Computed values

crystal	symmetry	system	experiment	method	remark	defect formation energy [eV]
Ge3Si2Sn	Cm	neutral Sn interstitial (Sn_i), 36-atom cell, μ_i = μ_i(pure element)	-	PBE	doubtful	2.98
ZrVF6	I4/mmm	neutral Zr-on-V antisite, 32-atom cell, from the pure elements	-	PBEsol	-	0.05
In3Ga2AlN6	Cm	neutral N vacancy (next to 1 Al, 2 Ga and 1 In), 36-atom cell, from the pure elements	-	PBE	-	2.60
Ti4NbN5	R-3m	neutral N vacancy (site 1 of 3), 40-atom cell, from the pure elements	-	PBEsol	-	2.14
gallium(II) sulfide (GaS)	-	neutral Ga vacancy (V_Ga) in a sheet, Ga-rich limit, 36-atom supercell	-	PBE	-	3.46
TiSn3S7Se	-	neutral Se-on-S antisite (site 3 of 5) in a sheet, 36-atom cell, from the pure elements	-	r2SCAN	-	0.20
4H-Ge	P63/mmc	neutral Ge vacancy (site 1 of 2), 32-atom cell, from the pure elements	-	r2SCAN	-	2.52
GeN4Si2	Imma	neutral Si vacancy (V_Si) (4-fold site), 28-atom cell, μ_i = μ_i(pure element)	-	PBE+D3(BJ)	doubtful: it includes the strain energy of another functional's geometry	9.69
PdHf2	Fm-3m	neutral O interstitial, 24-atom cell, Hf-rich	-	PBE	-	-3.02
Al4As3P	Amm2	neutral P interstitial (P_i), 64-atom cell, μ_i = μ_i(pure element)	-	r2SCAN	-	3.07
Ba2HfO6Zr	P4/mmm	neutral Hf vacancy (V_Hf), 40-atom cell, μ_i = μ_i(pure element)	-	WC	doubtful: it includes the strain energy of another functional's geometry	16.94
hcp copper	-	neutral Cu vacancy (V_Cu), biaxially strained by +2% in the (0001) plane, supercell of 36 atoms, pure-element chemical potentials	Cu (fcc, Fm-3m): vacancy formation energy 1.17 eV (differential dilatometry)	PET-MAD-S 1.6 (machine-learned potential)	-	1.23
GeO8Si3	Cmmm	neutral O vacancy (V_O) (site 3 of 3), 24-atom cell, μ_i = μ_i(pure element)	-	optB86b-vdW	doubtful: it includes the strain energy of another functional's geometry	5.03
Ge3N4	I-43d	neutral Ge vacancy, 28-atom cell, Ge-rich	-	PBEsol	-	8.24
CdZn2S2Se	I-4m2	neutral Cd vacancy, 30-atom cell, from the pure elements	-	PBEsol	-	3.57
InGa5As2Sb4	P1	neutral Sb vacancy (site 3 of 4), 24-atom cell, from the pure elements	-	PBE	doubtful	1.82
InGaAlSb3	P1	neutral Ga-on-In antisite (site 1 of 2), 24-atom cell, from the pure elements	-	r2SCAN	doubtful	0.07
O6SnSr2Ti	I4/m	neutral Sr vacancy (V_Sr), 30-atom cell, μ_i = μ_i(pure element)	-	MACE-MPA-0 (machine-learned potential)	-	8.36
lithium selenide (Li2Se)	Immm	neutral interstitial F atom (F_i), 24-atom supercell at +0.5% equibiaxial strain parallel to (110), Li-rich growth conditions	-	SevenNet-l3i5 (machine-learned potential)	-	-2.60
S4Se4TaW3	P3m1	neutral S vacancy (V_S) (site 3 of 4), 36-atom cell, μ_i = μ_i(pure element)	-	PBE+D3(BJ)	-	3.77
S3TeTi4	P-6m2	neutral interstitial C atom (C_i), 32-atom cell, μ_i = μ_i(pure element)	-	PBE	-	2.52
Mo2Se7TeW2	P3m1	neutral W vacancy (V_W) (site 2 of 2), 36-atom cell, μ_i = μ_i(pure element)	-	vdW-DF	doubtful: it includes the strain energy of another functional's geometry	3.77
YScSi2O7	C2	neutral Si vacancy, 33-atom cell, from the pure elements	-	LDA	doubtful: it includes the strain energy of another functional's geometry	14.23
AlIn3N4	P-43m	neutral Al-on-In antisite, 32-atom cell, from the pure elements	-	SevenNet-0+D3(BJ) (machine-learned potential)	-	-2.56